First-principles data

At the r²SCAN+D3(BJ) level, a two-dimensional crystal of Bi$_4$Sb$_2$S$_2$Te$_7$ (space group P1) (2L) shows a calculated bandgap of 0.64 eV. At the HSE03 level, Hf2Pd2Au (space group Cmcm) shows a calculated bandgap of 0.00 eV. At the HSE06 level, SnGe$_2$ (001) (space group I4$_1$/amd) (H-terminated 4.5 Å slab) shows a calculated bandgap of 2.96 eV. At the HISS level, a (100) film of Rh6CoPt2 (about 11 Å thick (on the ordered crystal's own axes)) shows a calculated bandgap of 0.00 eV. According to r2SCAN, the (010) surface of WPt5 (space group Cmmm) (17.6 Å film) has a calculated bandgap of 0.00 eV. According to HISS+SOC, Cd$_3$STe$_2$ (space group Imm2) has a calculated bandgap of 1.52 eV. At the LDA level, the (11-20) surface of ScCuIn (space group P63/mmc) (9.0 Å film) shows a calculated bandgap of 0.00 eV. According to PBEsol, CdHg$_4$SSe$_4$ (space group I$\bar{4}$m2) has a calculated bandgap of 0.00 eV.